DFT results

NiAs-type nickel(II) telluride [P63/mmc] was studied in r2SCAN, where its average phonon frequency of the Ni atoms equals 131 1/cm and its average phonon frequency of the Te atoms equals 114 1/cm. Mn2(AsO4)(OH) [Pnnm] was studied in r2SCAN+U, where its average phonon frequency of the Mn atoms equals 189 1/cm, its average phonon frequency of the H atoms equals 1661 1/cm, its average phonon frequency of the As atoms equals 328 1/cm and its average phonon frequency of the O atoms equals 434 1/cm.